r2SCAN run on Hf1 O8 Te3 (Ia-3) finished: shortest Te–O bond length = 1.87 Å, shortest Hf–O bond length = 2.07 Å
r2SCAN run on gallium monoxide (GaO) (Immm) finished: shortest Ga–O bond length = 1.95 Å
r²SCAN+rVV10 run on La2TeI2 (R-3m) finished: shortest La–Te bond length = 3.16 Å, shortest La–I bond length = 3.30 Å
r2SCAN run on S5 Sr1 U2 (P21/c) finished: shortest U–S bond length = 2.66 Å, shortest Sr–S bond length = 3.00 Å
r2SCAN run on La3 N5 W1 (I4/mcm) finished: shortest W–N bond length = 1.86 Å, shortest La–N bond length = 2.47 Å
r2SCAN run on silver titanate (Ag2TiO3) (C2/c) finished: shortest Ti–O bond length = 1.83 Å, shortest Ag–O bond length = 2.08 Å
r2SCAN run on Ag1 S3 Ta1 (Cmcm) finished: shortest Ag–S bond length = 2.44 Å, shortest Ta–S bond length = 2.53 Å
r2SCAN run on Cl2 Cu3 H6 O6 Zn1 (R-3m) finished: shortest O–H bond length = 0.98 Å, shortest Cu–O bond length = 1.98 Å, shortest H–Cl bond length = 2.10 Å, shortest Zn–O bond length = 2.11 Å
r2SCAN run on PbTaF7 (P21/m) finished: shortest Ta–F bond length = 1.91 Å, shortest Pb–F bond length = 2.48 Å
r2SCAN run on La2Pt2O7 (Fd-3m) finished: shortest Pt–O bond length = 2.05 Å, shortest La–O bond length = 2.28 Å
r²SCAN+rVV10 run on Cd5 S1 Te4 (R3m) finished: shortest Cd–S bond length = 2.53 Å, shortest Cd–Te bond length = 2.80 Å
r²SCAN+rVV10 run on K1 P1 Pb1 S4 (Pnma) finished: shortest P–S bond length = 2.03 Å, shortest Pb–S bond length = 2.92 Å, shortest K–S bond length = 3.30 Å
r2SCAN run on Ta3C2 (R-3m) finished: shortest Ta–C bond length = 2.18 Å
r²SCAN+rVV10 run on Hg4 Mg1 S5 (P3m1) finished: shortest Mg–S bond length = 2.45 Å, shortest Hg–S bond length = 2.54 Å
r2SCAN run on Ba3 O9 W1 Y2 (P-3m1) finished: shortest W–O bond length = 1.93 Å, shortest Y–O bond length = 2.15 Å, shortest Ba–O bond length = 2.90 Å
r²SCAN+rVV10 run on RuOF2 (Immm) finished: shortest Ru–O bond length = 1.82 Å, shortest Ru–F bond length = 2.02 Å
r2SCAN run on B1 La3 O3 S3 (P-1) finished: shortest B–O bond length = 1.38 Å, shortest La–O bond length = 2.41 Å, shortest La–S bond length = 2.89 Å
r2SCAN run on O5 Si1 Sr1 Zr1 (C2/c) finished: shortest Si–O bond length = 1.64 Å, shortest Zr–O bond length = 2.00 Å, shortest Sr–O bond length = 2.36 Å
r2SCAN run on P1 Pd1 Sm1 (P63/mmc) finished: shortest Pd–P bond length = 2.42 Å, shortest Sm–Pd bond length = 3.10 Å
r²SCAN+rVV10 run on LaSeCl (Pnma) finished: shortest La–Cl bond length = 2.93 Å, shortest La–Se bond length = 3.08 Å
r2SCAN run on C4 Ta2 Ti3 (C2/m) finished: shortest Ti–C bond length = 2.10 Å, shortest Ta–C bond length = 2.12 Å
r2SCAN run on Cr5 In1 S8 (C2/m) finished: shortest Cr–S bond length = 2.36 Å, shortest In–S bond length = 3.32 Å
r2SCAN run on calcium metaborate-I finished: shortest B–O bond length = 1.32 Å, shortest Ca–O bond length = 2.33 Å
r²SCAN+rVV10 run on spinel Y2CdS4 (Fd-3m) finished: shortest Cd–S bond length = 2.55 Å, shortest Y–S bond length = 2.73 Å
r2SCAN run on Fe1 Nb3 S6 (P6322) finished: shortest Fe–S bond length = 2.45 Å, shortest Nb–S bond length = 2.48 Å
r²SCAN+U run on Ba7 F34 Fe6 Mn1 (C2/m) finished: shortest Fe–F bond length = 1.91 Å, shortest Mn–F bond length = 2.03 Å, shortest Ba–F bond length = 2.61 Å
r2SCAN run on B4 K1 Li3 O8 (R-3) finished: shortest B–O bond length = 1.34 Å, shortest Li–O bond length = 1.87 Å, shortest K–O bond length = 2.66 Å
r²SCAN+rVV10 run on Au2 S1 Te1 (Cm) finished: shortest Au–S bond length = 2.33 Å, shortest Au–Te bond length = 2.59 Å
r2SCAN run on Ag2 La2 O2 Se1 Te1 (P4mm) finished: shortest La–O bond length = 2.40 Å, shortest Ag–Se bond length = 2.78 Å, shortest Ag–Te bond length = 2.89 Å
r2SCAN run on strontium zirconate (SrZrO3) (Imma) finished: shortest Zr–O bond length = 2.10 Å, shortest Sr–O bond length = 2.50 Å
r2SCAN run on MgIn3 (Pm-3m) finished: shortest Mg–In bond length = 3.25 Å
r2SCAN run on Ag1 Cd2 Ga1 S4 (I-42m) finished: shortest Ga–S bond length = 2.29 Å, shortest Cd–S bond length = 2.54 Å, shortest Ag–S bond length = 2.58 Å